palladinite (PdO)
functional: derived from r²SCAN and from the RPA on formation and cohesion (on r²SCAN's orbitals)
RPA correction to the DFT formation energy: 0.026 eV/atom

tetragonal CaLa2Bi2 intermetallic (space group P4/mbm, No. 127)
functional: r²SCAN
enthalpy of formation: -1.08 eV/atom

LiCu2AsS4 (space group I-42m)
functional: AFQMC on cohesion (with the RPA's size correction)
auxiliary-field QMC cohesive energy E_coh: 3.53 eV/atom
correlation share of E_coh: 52 %

cubic Ti2CrRh intermetallic (space group Fm-3m, No. 225)
functional: r²SCAN
enthalpy of formation: -0.41 eV/atom

monoclinic CaAl2O4 (calcium aluminum oxide) (space group P21/m, No. 11)
functional: r²SCAN
theoretical Eg (direct): 5.88 eV

Ag2Au3 (space group P4/m)
functional: PBEsol
density ρ: 15.92 g/cm3
ΔE vs. competing phases: 0 meV per atom
total density of states (TDOS) at EF: 0.25 per eV per atom

rhombohedral Fe3CoGa intermetallic (space group R-3m, No. 166), (11-26) surface
functional: r²SCAN
surface energy γ: 2.33 J m⁻²

double perovskite Sr2InOsO6
functional: HSE06
cell volume per atom: 13.1 A^3/atom